* Mo₅Si₃ in I4/mcm: PBEsol + defect scattering theory (remark: not checked against measurements) specific residual resistivity of excess Mo accommodated as Mo_Si antisites on 8h sites (dilute limit) 58.5 uOhm cm
* W at the Σ7 (0001) twist GB in hcp Ru, solute concentration at the boundary of 1 atom/1.33 nm²: GGA-PBEsol (remark: only its sign in r2SCAN was checked against measurements) Rice-Wang change in work of separation per solute atom, solute at its most stable site on either fracture surface (negative if embrittling) -0.20 eV
* InGaZnO₄ in the amorphous state, O atom (bonded to 1 In, 1 Ga and 1 Zn; 1.70 Å from the defect) at interstitial H (charge +1; as a hydroxyl; nearest metals Ga at 2.5 Å, Zn at 2.5 Å, Zn at 2.7 Å, Ga at 2.7 Å and Ga at 2.8 Å): HSE06 on r2SCAN geometries (remark: such values missed their lab check; a learned potential made the glass; includes a lasting rearrangement of the glass) ¹⁷O quadrupolar coupling constant C_Q 2.94 MHz
* product complex of the gas-phase reaction Hf(CH3)2Cp2 + HOSiH2OSiH2OH → Hf(OSiH2OSiH2OH)(CH3)2Cp + CpH, singlet; second reactant: a molecular model of a pair of neighbouring silanols; surface modeled: silica: ωB97X-D3(BJ) S_rel (298 K, 1 bar, separated reactants as zero) -189.8 J/(mol K), Hf–O distance for the extra bond between the two reactants 2.47 Å, Mayer bond order of the extra hafnium–oxygen bond connecting the two reactant fragments 0.26, Hirshfeld group charge Q of the atoms originating from the first reactant 0.19 e
* loss of the N(CH₃)₂ ligand from Mo(N(CH₃)₂)* to the Mo(110) surface, leaving Mo*: rev-vdW-DF2 (remark: this method missed its lab check) intrinsic activation energy of the surface step, from the adsorbed reactant 0.48 eV
* MoO₂F₂ + HCHO → Mo(HCOO)(OH)F₂ (addition, gas phase): transition-state theory with Eckart tunneling on CCSD(T)//ωB97X-D3(BJ) (remark: not checked against measurements; needs a change of spin, so may be far slower; may be far slower at low pressure; its basis overbinds saddles with such heavy atoms, so the barrier is probably too low) log10 of the high-pressure-limit rate constant (cm³ molecule⁻¹ s⁻¹) for the singlet pathway at 100 °C -40.1, log10 of the high-pressure-limit rate constant (cm³ molecule⁻¹ s⁻¹) for the singlet pathway at 200 °C -35.2, log10 of the high-pressure-limit rate constant (cm³ molecule⁻¹ s⁻¹) for the singlet pathway at 300 °C -31.8, log10 of the high-pressure-limit rate constant (cm³ molecule⁻¹ s⁻¹) for the singlet pathway at 400 °C -29.4
* I atom transfer from adsorbed AlHI to the Al-terminated Al₃Ti(110) surface, leaving AlH*: r2SCAN+rVV10//rev-vdW-DF2 (remark: this method puts whole depositions too far uphill) ΔrE for separately adsorbed species 0.20 eV
* amorphous Al2O3 on amorphous SiO2, O atom (bonded to 1 Si at 1.66 Å and 2 Al at 1.90 to 1.92 Å; 2.4 Å from the defect's centre; 0.2 Å into the amorphous SiO2 from the interface) at an O vacancy (charge 0; 1.2 Å into the amorphous Al2O3 from the interface) in a stack: r2SCAN ΔSCF on HSE06 geometries (remark: atoms' shifts narrowly missed their lab check; one small model of the interface; includes this model's interface dipole) O 1s XPS peak shift toward higher binding energy from the average position inside the amorphous Al₂O₃ before the defect is introduced 0.31 eV
* Pt in Fm3̄m, Mo_Pt at the unstable stacking fault along the 1/6[112̄] slip path on (111): RPBE on r2SCAN geometries (remark: not checked against measurements; the reference site may not be converged) E_seg at the site nearest the fault plane, negative for binding -0.028 eV, minimum segregation energy among sites near the fault, negative if attractive -0.042 eV
* zinc-blende GaP in F-43m, W on Ga's site, charge -1, no free-carrier scattering, 1e20 defects/cm³: r2SCAN + T-matrix and Boltzmann transport (remark: this method missed its lab check on dopants that give free carriers) ⟨τph-def⁻¹⟩ at 0.5 THz (mass difference only) 0.026 ns⁻¹, ⟨τph-def⁻¹⟩ at 1 THz (mass difference only) 0.59 ns⁻¹, ⟨τph-def⁻¹⟩ at 1.5 THz (mass difference only) 6.4 ns⁻¹, ⟨τph-def⁻¹⟩ at 2 THz (mass difference only) 93 ns⁻¹, ⟨τph-def⁻¹⟩ at 3 THz (mass difference only) 41 ns⁻¹
* polar orthorhombic (Pca21) ZrO₂ with Pb on 3.12% of the cation sites and compensating vacancies on 1.56% of the O sites, all stresses relaxed to zero, one SQS model Zr₃₁PbO₆₃, homogeneous (not domain-wall) switching with polar and spacer layers swapped: r²SCAN (remark: the same calculation in r2SCAN+rVV10 missed its lab check; real films switch at far lower fields) ideal coercive field from the steepest point of the switching energy profile, forward 9.0 MV/cm, Ec,int from the path's maximum slope, backward direction 7.1 MV/cm
* h-BN, defect pair of H at an interstitial site and a B-on-N antisite defect, at the measured lattice, charge -1, Cs symmetry, atom: the defect's B, with 1 H and 3 B as neighbours: r²SCAN Einstein frequency along the stiffest axis (all other atoms fixed) 1098 1/cm, Einstein wavenumber along the intermediate principal axis (all other atoms fixed) 1086 1/cm, lowest principal Einstein frequency of the atom with the rest of the lattice held fixed 608 1/cm
* thermally activated ALD of NiAl by successive exposure of the mixed aluminum/nickel-terminated NiAl(110) surface to Ni(PF₃)₄, Al(N(CH₃)₂)3 and H₂, doses: 10 Pa for 2 s then 100 Pa for 10 s then 100 Pa for 10 s, with 5 s purges: a mean-field microkinetic model on RPBE//rev-vdW-DF2 (worse than guessing on published processes) (remark: this model missed its lab check; no growth of NiAl; that may be false, as this functional puts deposition too far uphill) net Al atom uptake per ALD cycle at 100 °C 0.00 atoms/nm², net Ni atom uptake per ALD cycle at 100 °C 0.00 atoms/nm², net Al atom uptake per ALD cycle at 200 °C 0.00 atoms/nm², net Ni atom uptake per ALD cycle at 200 °C 0.00 atoms/nm², net Al atom uptake per ALD cycle at 400 °C 0.00 atoms/nm², net Ni atom uptake per ALD cycle at 400 °C 0.00 atoms/nm²
* 2H-WS2 (P63/mmc) with Br on 1% of the S sites (3.7×10²⁰ cm⁻³), bulk layered crystal, periodic array of neutral dopants, at the undoped r2SCAN+rVV10 lattice: r2SCAN+rVV10 (remark: not checked against measurements) mean stress-free linear lattice strain 0.031 %, relative c-axis expansion expected on cell optimization 0.080 %, basal-plane strain upon cell relaxation 0.006 %, solute lattice expansion coefficient (linear strain per solute number density) 0.83 Å3, calculated shift in band-gap energy when only the dopants' lattice strain is included 0.004 eV
* GaAs in F-43m, under a constant hydrostatic pressure of 4 GPa, in tension along [111], other stresses relaxed, stress and strain counted from the hydrostatic state: RPBE true stress at 1% elongation 1.29 GPa, true stress at 2.5% elongation 3.18 GPa, true stress at 5% elongation 6.14 GPa, true stress at 7.5% elongation 8.75 GPa, true stress at 10% elongation 11.0 GPa, true stress at 12.5% elongation 12.7 GPa
* SiO₂(101) (α-cristobalite, single SiOH: 4.9 nm⁻²), Hf atom (in C6H20HfN3O3Zr; bonded to 3 O, and to 2 O of the surface) of the adsorbed product of the step Hf-O-H* + Zr(NMe2)4 → Hf-O-Zr(NMe2)3* + HNMe2 (earlier: HfCl4 binds at O-H and loses Cl as HCl, then H2O replaces the grafted group's Cl with OH, releasing HCl (three times)), adsorption density 0.61 nm⁻²: HSE06 ΔSCF on r2SCAN+rVV10 geometries (remark: its lab check passed, but had no case like this; its calibration, in a metal, may not carry over; the product may have lower forms; less sure, as electrons probably drifted into a level that the hole pulls down; less sure for a transition metal in a compound) hafnium 4f7/2 ionisation energy referred to the adsorbate-free surface's vacuum level after calibration against a single measured line 22.46 eV
* *C₂H₂ + *O → *CHC + *OH on Cu(111): optB88-vdW//rev-vdW-DF2 (remark: the same calculation in rev-vdW-DF2 missed its lab check) ETS − EIS, with the reactants adsorbed separately as the initial state 1.17 eV
* interstitial H in amorphous In-Ga-Zn-O with an In:Ga:Zn atomic ratio of 5:1:6, realization no. 3 of the 162-atom cell, electron chemical potential at the CBM, atomic reference ½H₂: HSE (remark: a learned potential made the glass; not checked against measurements) site-minimum formation energy, charge +1 -1.41 eV, formation energy at the energetically preferred site for net charge -1, taking only the hydride form for the -1 state 0.84 eV
* the reaction SiCl3N(C(CH3)(NCH(CH3)2))(CH(CH3)2)* → iPr-amd* + SiCl3* on Ni/Si-terminated NiSi(111), iPr-amd: N,N'-diisopropylacetamidinate: rev-vdW-DF2 (remark: this method missed its lab check; a lower, chelated state may have been missed; only an estimate, as no saddle converged) intrinsic activation energy of the surface step, from the adsorbed reactant 1.12 eV
* F_i at the Σ3 (111)[11̄0] STGB in CsCl-type RuAl, solute coverage 6.49 atoms/nm²: r2SCAN + Landauer transport (remark: this method missed its lab check on pure metals' clean boundaries; the functionals differ widely on the added resistance; may not be converged) increase in resistance-area product over the clean boundary 0.15 fΩ m², AR 1.65 fΩ m², electron reflection coefficient R (mean) 69.7 %, Landauer conductance per unit area 0.4211 ×10¹⁵ S/m²
* LiNbO3-type TaLiO₃, Li-site In, dopant-favourable growth limit, (Δμ_In, Δμ_Li) = (0, -2.22) eV with respect to the elements: r2SCAN with HSE06 band edges (remark: not checked against measurements) formation energy in the +2 charge state with the Fermi level at the valence band maximum -6.68 eV, formation energy in the 0 charge state with the Fermi level at the valence band maximum 3.38 eV, formation energy for EF in the middle of the band gap -1.25 eV
* OH-terminated a-WO₃ (4.1 OH/nm²) as a model for tungsten native oxide, HfCl4 adsorbed, at a gas pressure of 10 Pa, in a 1.46 nm² simulation cell: transition-state theory on HSE06-D3(BJ)//r2SCAN+rVV10 (remark: not checked against measurements; one patch of a glass that a learned potential made) log10 θeq of the intact molecule at 250 °C, neglecting reactions -0.8
* 3C-SiC in F-43m, Sn on C's site: DD-RSH-CAM nearest-neighbour Sn–Si distance, charge state +3 2.38 Å, off-centre displacement of the Sn atom at charge +3 0.01 Å, nearest-neighbour Sn–Si distance, charge state +2 2.33 Å, off-centre displacement of the Sn atom at charge +2 0.04 Å, nearest-neighbour Sn–Si distance, charge state +1 2.30 Å, off-centre displacement of the Sn atom at charge +1 0.05 Å
* H-capped silicon (100)-(2×1) surface, one H on each atom of the dimers, reaction Si-H* + Ru(EtCp)2 → Si-Ru(EtCp)* + EtCpH (Ru(EtCp)2 = bis(ethylcyclopentadienyl)ruthenium) at a full inhibitor layer of butylphosphonic acid (bound by BuPO3H2 + H* → PC4H10O3* + H2; 5.1 per nm²), at a gas pressure of 10 Pa, in a 1.18 nm² simulation cell: transition-state theory on HSE06-D3(BJ)//r2SCAN+rVV10 (remark: not checked against measurements; a surface atom is drawn up, over an unknown barrier; from a constrained structure, not a true saddle; its electronic state is in doubt; other bonds change too; with estimated vibrations) Arrhenius activation energy for reaction from the adsorbed state (250 °C) 6.66 eV, common logarithm of the forward reaction rate coefficient (per second, from the adsorbed state) at 250 °C -52.8, log10 of the reactive sticking coefficient at 250 °C -66.3
* two-atom system of uncharged Si and Ag in free space, lowest potential curve found, separated-atom asymptote set to zero: scalar-relativistic ωB97M-V (remark: not checked against measurements) V(r = 0.2 Å) 11686.7 eV, V(r = 0.25 Å) 7176.8 eV, V(r = 0.3 Å) 4747.0 eV, V(r = 0.35 Å) 3308.9 eV, V(r = 0.4 Å) 2338.1 eV, V(r = 0.45 Å) 1673.8 eV
* wurtzite GaN alloyed with Ca and Ti at 16.7% and 16.7% of the cation sites, respectively, fully relaxed Ga₃₂Ca₈Ti₈N₄₈ supercell, one special quasi-random structure: r²SCAN (remark: not checked against measurements) basal-plane static dielectric constant at fixed strain 11.76, static dielectric constant along c at fixed strain 14.10
* aqueous [Ru(C6H5N3)(H2O)5]³⁺, octahedral, doublet, ligand bound by 1 ring N, protonated at ring N; ligand, in any protonation state: benzotriazole: ωB97M-V/SMD//B3LYP-D4 with no outer waters energy of the highest occupied molecular orbital -9.519 eV, LUMO energy (may be a diffuse state) -2.104 eV, continuum solvation energy -1725.8 kJ mol⁻¹, dipole moment μ about the centre of mass 9.69 D
* bare wurtzite ZnO(10-10), reaction MoO2Cl* → MoO2* + Cl* (further dissociation; following MoO2Cl2 → MoO2Cl* + Cl*; the grafted Mo is bonded to two O of the surface), 1.34 nm² cell: r2SCAN+rVV10 TS distance between the Cl and Zn atoms that become bonded 3.19 Å, transition-state interatomic distance of the Mo–Cl bond broken in the reaction 3.44 Å, lower bound on ν‡ (imaginary mode, absolute value) 74 1/cm
* monoclinic HfO2 in P21/c, vacancy of O next to a vacancy of O, in its lowest form at each charge: r²SCAN (remark: not checked against measurements) minimum principal component of the elastic dipole tensor for q = 0 (positive = expansive) -4.9 eV, middle principal value of the elastic dipole tensor Pij at q = 0 (positive = expands the crystal) -1.7 eV, maximum eigenvalue of the elastic dipole tensor Pij for q = 0 (positive = expansive) -1.1 eV
* zinc-blende AlSb, Fe at an interstitial site: r2SCAN+rVV10 with HSE06 band edges (remark: a lower state may be missing; such peaks were too low in GaN) peak emission energy Eem for hole capture at charge 0 (if radiative) 0.77 eV
* the gas-phase dissociative ionization e⁻ + Ru(C2Me2)(CO)3 → Ru(C2Me2)(CO)2⁺ (rearranged) + CO + 2 e⁻, C2Me2: 2-butyne: PBE0-D3(BJ)//ωB97X-D3(BJ) (remark: not checked against measurements) 0 K thermochemical threshold energy 8.83 eV
* solid Ti(C4H9O)(C6H6NO)2(OiPr) (C4H9O has SMILES CC(C)C[O-], C6H6NO has SMILES [O-]Cc1ccccn1), molecular solid, P21/c, 4 f.u. per primitive cell: rev-vdW-DF2 mean r(Ti–O) 1.892 Å, mean r(Ti–N) 2.268 Å, closest intermolecular O···H contact 2.25 Å, nearest H–H distance between neighbouring molecules 2.02 Å, closest intermolecular C···H contact 2.76 Å, closest intermolecular Ti···C contact 4.28 Å